DFT results

a free-standing (-111) film of 6 cation layers cut from monoclinic (P21/c) HfO2, 2×1 cell, bare, doped with 2 La for Hf and 1 O vacancy per 87 Å² cell, dopants in the second cation layer; PBEsol on r2SCAN+rVV10 geometries (remark: the same calculation in r2SCAN+rVV10 missed its lab check); La segregation energy with respect to the middle of the slab (negative values favour segregation) -0.175 eV per La